First-principles data

We ran r2SCAN+rVV10 on I-4 Ni3P(110) on F-43m TiPtSn(110) and found that its shortest film–substrate distance is 2.43 Å and its interface dipole is 0.417 eV.
We ran r2SCAN+rVV10 with HSE06 band edges on tetragonal K2MgH4(001) on a monoclinic Al2O3(100) substrate and found that its VBO (K2MgH4 relative to Al2O3) is 1.35 eV and its CBO (K2MgH4 relative to Al2O3) is -0.686 eV.
We ran r2SCAN with HSE06 band edges on the NiSb/Si(001) contact (remark: this method failed a lab check: a barrier's change between two nitrides or other such compounds on Si or Ge) and found that its barrier height Φ_Bn is 0.535 eV and its barrier height Φ_Bp is 0.584 eV.
When face-centered cubic Ag(111) grown on cubic HfW2(110) is calculated with r2SCAN+rVV10, the work of separation per unit area is 3.09 J m⁻², the shortest film–substrate distance is 2.76 Å and the work function of Ag minus that of HfW2 is 0.283 eV.
We ran r2SCAN+rVV10 on P4/mcc NbTe4(100) on P6/mmm LaZn5(10-10), fit 2 and found that its work of separation per unit area is 1.57 J m⁻², its shortest film–substrate distance is 2.56 Å and its work function of NbTe4 minus that of LaZn5 is 1.68 eV.
We ran r2SCAN+rVV10 with HSE06 band edges on trigonal SrSb2O6(10-12) on a tetragonal BaO2(001) substrate and found that its VBO (SrSb2O6 relative to BaO2) is -1.92 eV and its CBO (SrSb2O6 relative to BaO2) is -0.917 eV.
We ran r2SCAN+rVV10 on cubic AuZn(110) grown on cubic RbCl(100) (remark: this method failed a lab check: work of separation) and found that its work of separation per unit area is 0.381 J m⁻².
We ran r2SCAN+rVV10 on orthorhombic Ba2ZnAs2(010) grown on rock-salt MgO(100) and found that its work of separation per unit area is 0.488 J m⁻², its shortest film–substrate distance is 2.98 Å and its interface dipole is -0.0842 eV.
When trigonal PtSe2(0001) grown on tetragonal SnO2(100) is calculated with r2SCAN+rVV10 (remark: this method failed a lab check: work of separation), the work of separation per unit area is 0.410 J m⁻².
We ran r2SCAN+rVV10 with HSE06 band edges on antifluorite Ir2P(111) on a trigonal HfSe2(0001) substrate (remark: this method failed a lab check: a barrier's change between two metals on one substrate) and found that its barrier height Φ_Bn is 0.160 eV and its barrier height Φ_Bp is 0.839 eV.
When cubic InAs(110) on a cubic BaZrO3(110) substrate is calculated with r2SCAN+rVV10 with HSE06 band edges, the VBO (InAs relative to BaZrO3) is 3.17 eV and the CBO (InAs relative to BaZrO3) is -1.21 eV.
We ran r2SCAN+rVV10 with HSE06 band edges on orthorhombic AlTaO4(010) on an orthorhombic GeS(100) substrate, fit 2 and found that its VBO (AlTaO4 relative to GeS) is -2.80 eV and its CBO (AlTaO4 relative to GeS) is 0.499 eV.
When monolayer BN stacked on monolayer HfNCl is calculated with r2SCAN+rVV10 with HSE06 band edges (remark: this method failed a lab check: barrier for holes), the VBO (HfNCl relative to BN) is -0.820 eV.
When the Na(110)/polar orthorhombic hafnia-type ZrO2(210) interface is calculated with r2SCAN+rVV10 with HSE06 band edges, the barrier height Φ_Bn is 0.780 eV.
When HfN4Ti4 (C2/m) is calculated with r2SCAN meta-GGA, the formation energy from the elements is -1.76 eV/atom.
We ran r2SCAN+rVV10 on monolayer PtSe2 stacked on monolayer MoO3 (remark: unreliable, as it has next to no gap) and found that its binding energy between the layers is 10.9 meV/Å² and its interlayer distance is 3.00 Å.